| compound | symmetry | case | functional | remark | result |
|---|---|---|---|---|---|
| HfO2(001) (monoclinic, clean surface) | - | C atom (bonded to 2 H, O and C; one of 4 alike) of intact adsorbed Si(OEt)4, adsorbate coverage of 0.95 per nm² | HSE06 ΔSCF on r2SCAN+rVV10 geometries | not checked against measurements; the surface is metastable, as it has a lower form; partly dissociated, with a bond stretched by over 18%; at best metastable, as a reacted form is lower | C 1s core-electron binding-energy shift referenced to the C with 2 H, O and C neighbours in gas-phase tetraethoxysilane -0.03 eV |
| amorphous SiO2 with 4.1 OH per nm² | - | band of the twist of CH2 bonded to C and N (mixed with the rock of CH3 bonded to C; the lower in wavenumber of 2 such; one mode per cell) at the reacting site before the step O-H* + (O)2Hf(NEtMe)2* → (O)3Hf(NEtMe)* + HNEtMe (earlier: Hf(NEtMe)4 binds at O-H and loses NEtMe as HNEtMe, then the grafted group loses NEtMe as HNEtMe to another O-H), 1.5 nm² cell | r2SCAN+rVV10 | not checked against measurements; one small patch, and a learned potential made the glass | infrared intensity I⊥ (per cell, field perpendicular to the surface plane) 0.4 km/mol |
| Al–Cl bond cleavage in Al(CH3CH(CH2)CH3)Cl* to give Al(CH3CH(CH2)CH3)* and Cl* on Al-terminated NiAl(100) | - | - | harmonic transition-state theory on r2SCAN+rVV10//rev-vdW-DF2 | the same calculation in rev-vdW-DF2 missed its lab check on barriers | log₁₀ of the forward rate constant kf (s⁻¹) at 200 °C 10.9; log₁₀ of the forward rate constant kf (s⁻¹) at 300 °C 11.2; log₁₀ of the forward rate constant kf (s⁻¹) at 400 °C 11.4; base-10 logarithm of the per-site reverse rate constant in s⁻¹ at 300 °C and unit coverages 6.1 |
| the reaction HCOOH* → HCO* + OH* on Ir(111) precovered with 1.9 (MeCp) per nm² | - | 1.61 nm² cell | RPBE//rev-vdW-DF2 | the clean surface's cell may differ in width | ΔEa,app (covered − clean), with gas-phase reference states 0.23 eV |
| a 5-atom In cluster on Pt(111) | - | lowest form found, unreacted with the surface | r2SCAN+rVV10 | this method missed its lab check; a larger cell may hold a lower, longer shape; the program warned about an electronic state | average adatom–adatom binding energy per atom of the cluster, isolated-adatom reference (positive = attractive) -0.11 eV; detachment energy of one atom to an isolated adatom -0.17 eV; mean adsorption energy per atom relative to free atoms (positive = exothermic) 4.06 eV; dissociation energy into adsorbed 3-atom and 2-atom clusters -0.24 eV |
| amorphous In-Ga-Zn-O (In:Ga:Zn = 3:1:1) | - | O atom (bonded to 3 In and 1 Zn; to 2 In and 2 Zn without the defect; 2.54 Å from the defect) at an O vacancy (charge +2; the missing O was bonded to 4 In; nearest metals In at 2.2 Å, In at 2.4 Å, In at 2.5 Å, In at 2.8 Å and Zn at 3.3 Å) | LAK on r2SCAN geometries | such values missed their lab check; a learned potential made the glass; includes a lasting rearrangement of the glass; the sign means little, as η is near 1 | C_Q (e²qQ/h) of ¹⁷O 1.46 MHz |
| bare p(2×2) buckled-dimer (100) surface of silicon modified by adding 5.1 HBr per square nanometer | - | recoil ejection of SiHBr from the surface, single trajectory, recoil energy 10.37 eV, whole SiHBr group kicked along the outward surface normal, 2 Si–Si bonds to the surface, group's Si atom 2.12 Å below the topmost atom, 1.18 nm² cell, 0 K | r2SCAN molecular dynamics | - | rise in potential energy 121.1 fs into the simulation 7.61 eV; rise in potential energy 147.5 fs into the simulation 6.96 eV |
| alpha-gallium(III) nitride | - | substitutional F on the N site paired with substitutional In on the Ga site, charge +1, spin 1/2, about Cs symmetry, nucleus: In with 3 N at 2.12 Å, part of the defect and with the most spin | r2SCAN on HSE06 geometries | this charge is never the stable one; the isotropic part lacks core polarization | isotropic part of the ¹¹⁵In hyperfine interaction 3544 MHz; ¹¹⁵In anisotropic HF coupling A_aniso (A∥ = A_iso + 2A_aniso) 115 MHz |
| pristine Ru(0001) | - | gain peak (mostly the umbrella of CH3 bonded to three Ru) in the infrared difference spectrum (after less before, reacting groups only, field normal to the surface, 20 cm-1 line width) of the step AlMe2* → AlMe* + Me* (earlier: AlMe3 monomer dissociates at its bond to Me), 1.0 nm² surface cell | r2SCAN+rVV10 | not checked against measurements; one Me had left the Al atom beforehand, which the equation doesn't show; other bonds also changed, which the equation doesn't show; the product may have lower forms | increase in IIR per cell, reported as one line of the same peak amplitude 10 km/mol |
| subsurface interstitial P under the Mo(100) surface | - | 1.3 P atoms/nm², most stable site 2.15 to 4.3 Å deep | BEEF-vdW on rescaled rev-vdW-DF2 geometries | the same calculation in rev-vdW-DF2 missed its lab check on pure metals | ΔE_abs for PH3(g) → P(abs) + 3/2 H2(g) (negative if exothermic) 3.04 eV; ΔE relative to on-surface P 6.28 eV |
| YAl3N4 | Cm | substitutional vanadium on the Y site, atomically ordered alloy, each species in equilibrium with its pure elemental phase | HSE06 | a hybrid suits this metal reservoir poorly; not checked against measurements | energy of defect formation with the Fermi level at the gap centre -0.77 eV; stable charge state q at midgap EF 1 e; defect formation energy ΔHD,q (q = +2, EF = EV) -3.95 eV; defect formation energy ΔHD,q (q = +1, EF = EV) -2.64 eV; defect formation energy ΔHD,q (q = 0, EF = EV) -0.21 eV |
| amorphous Ga-Zn oxide (Ga:Zn = 1:1) | - | Ga atom (bonded to 4 O; 3.04 Å from the defect) at interstitial H (charge -1; as a hydroxyl; nearest metals Zn at 2.4 Å, Zn at 2.5 Å, Ga at 2.6 Å, Zn at 2.7 Å and Ga at 2.9 Å) | HSE06 on r2SCAN geometries | such values missed their lab check; a learned potential made the glass; metals trap two of the electrons | ⁷¹Ga QCC (C_Q) 17.1 MHz |
| gaseous SbCl2(NCO) | - | name: dichloro(isocyanato)antimony | binary-encounter-Bethe (BEB) theory on G0W0 levels//ωB97X-D3(BJ) | this method missed its lab check | peak electron-impact TICS 15.2 Å² |
| an extra Ir atom in hydrogenated amorphous silicon, with 10% H | - | mean over cells' lowest sites | r2SCAN+rVV10 on r2SCAN geometries | not checked against measurements; a learned potential made the glass; an electronic state is unsure | (0/+) level relative to the valence band maximum 0.33 eV; (−/0) level relative to the valence band maximum 0.67 eV |
| iridium monosilicide (IrSi) | Pnma | P in an interstitial position, other low-energy position, P in place of a host Si pushed off-site, P neighbors Ir ×6 and Si ×2, P offset 0.06 Å from the nearest regular Si lattice site | PBEsol on rescaled r2SCAN geometries | not checked against measurements; the lowest interstitial has a host atom off its site, which may take a high barrier to reach | relative energy E_rel with respect to the site most favoured by r2SCAN (P with 6 Ir and 2 Si neighbours, host Si pushed off its lattice site, no zero-point correction) 0.13 eV |
| amorphous In-Ga-Zn-O (In:Ga:Zn = 10:1:1) | - | O atom (bonded to 4 In; 3.61 Å from the defect) at interstitial H (charge -1; as a hydroxyl; nearest metals In at 2.7 Å, In at 2.8 Å, In at 2.8 Å, In at 3.0 Å and In at 3.0 Å) | r2SCAN | not checked against measurements; a learned potential made the glass; metals trap two of the electrons, and in HSE06 such forms are almost never as stable as charge +1; includes a lasting rearrangement of the glass; without the cell's charged background, about 0.2 eV higher per unit of positive charge; with the core hole its sign may differ | O 1s binding energy shift without final-state effects, relative to the O average in the defect-free film 0.25 eV; ΔEB(O 1s, initial state) with respect to the same site in the defect-free cell -0.19 eV |
| alpha-aluminum oxide | - | substitutional Zr on the Al site paired with H in an interstitial position, charge +1, spin 1/2, about C1 symmetry, nucleus: O with 4 Al at 1.88 to 1.99 Å and 1 H at 2.15 Å, 2.15 Å from the atom with the most spin | HSE06 | this charge is never the stable one | ¹⁷O hyperfine coupling (Axx + Ayy + Azz)/3 -16.9 MHz; electron–nuclear dipolar coupling constant T for ¹⁷O (A∥ = A_iso + 2T) -5.92 MHz; eQV_zz/h at the ¹⁷O nucleus 2.11 MHz; EFG asymmetry parameter η 0.47; integrated spin magnetization in the atom's Voronoi volume 0.031 electrons; site-projected net spin of s character (PAW sphere) 0.002 electrons |
| a bilayer of ZrSSe (Se-Zr-S from the bottom) on ZrSe2 sliding from AbC AcB to AbC BaC stacking | - | sites lettered from the bottom, anions in capitals, strained to a common lattice | r2SCAN+rVV10 | not checked against measurements | a-axis lattice constant 3.761 angstrom; biaxial strain in the ZrSe2 layer -0.80 %; biaxial strain of the ZrSSe (Se-Zr-S from the bottom) layer 0.75 %; size of the electrostatic potential jump across an isolated ZrSSe layer strained to this lattice 0.086 V; shift in the vacuum electrostatic potential step, Δ(V_above − V_below) -137.5 mV; switchable P_2D (half the absolute change in vertical dipole per area) 0.609 pC/m |
| SiH2I2* → SiH2I* + I* step on Si-terminated CoSi2(111) at a CH2CHCH2 precoverage of 6.3 nm⁻² | - | supercell area of 1.12 nm² | optB88-vdW//rev-vdW-DF2 | the same calculation in rev-vdW-DF2 missed its lab check on clean surfaces' barriers; the surface itself rearranges; the layer rearranges into a higher form than its reference, and a lower one may exist; the search may have missed a lower arrangement of the layer; a lower path may have been missed; no saddle, and the path may rise further | proposed-path E_max relative to infinitely separated product adsorbates 0.64 eV |
| gaseous Ti(OMe)3(OSiMe3) | - | name: trimethoxo(trimethylsiloxo)titanium | binary-encounter-Bethe (BEB) theory on Hartree-Fock orbitals with an ωB97M-V threshold | not checked against measurements | total electron impact ionisation cross-section at 10 eV 0.0867 Å²; total electron impact ionisation cross-section at 12 eV 0.631 Å²; total electron impact ionisation cross-section at 15 eV 2.62 Å²; total electron impact ionisation cross-section at 20 eV 8.47 Å²; total electron impact ionisation cross-section at 30 eV 17.8 Å²; total electron impact ionisation cross-section at 50 eV 26.1 Å² |
| clean (001)-oriented C54 TiSi2 surface | - | W atom (bonded to 4 N, and to 2 Si of the surface) of intact adsorbed W(NtBu)2(NMe2)2, adsorbate coverage of 0.64 per nm² | RPBE ΔSCF on r2SCAN+rVV10 geometries | not checked against measurements; the thin slab distorts; the surface is metastable, as it has a lower form; partly dissociated, with a bond stretched by over 18%; a bond of the surface opens; less sure for a transition metal in a compound | core-level W 4f7/2 binding-energy shift (relative to W bonded to 4 N in gaseous W(NtBu)2(NMe2)2, after adding the adsorbate-free surface's work function) -2.22 eV |
| bare Cu(111) surface | - | reaction Si2H6 → SiH3* + SiH3* (dissociative adsorption), 0.88 nm² supercell | r2SCAN+rVV10 | the saddle may be that of another motion | d(Si–Si) at the TS (bond cleaved) 3.13 angstrom; lower bound on the imaginary frequency of the transition state 180 cm-1 |
| the reactant complex of the gas-phase abstraction Rh(EtCp)(CO)2 + F → Rh(cyclo[C(CH2CH2)CHCHCHCH])(CO)2 + HF | - | doublet | PBE0-D3(BJ)//ωB97X-D3(BJ) | not checked against measurements | enthalpy change from the free reactants at 298 K -180.9 kJ/mol |
| (Ca, Zr) co-substituted perovskite SrTiO3 (4 Ca on Sr sites and 4 Zr on Ti sites per 8 formula units) | - | SQS, no configurational averaging, zero stress, space group: P1, pseudocubic axes: a ≤ b ≤ c | PBEsol | not checked against measurements; the perovskite cell's tilts and polarity may come from its cation order; omits the quantum motion that keeps real SrTiO3 non-polar; includes local shifts around the defects | average polar shift of Ti in the a direction 0.023 angstrom; average b-axis polar displacement of titanium atoms 0.048 angstrom; average polar displacement of Ti along c 0.039 angstrom |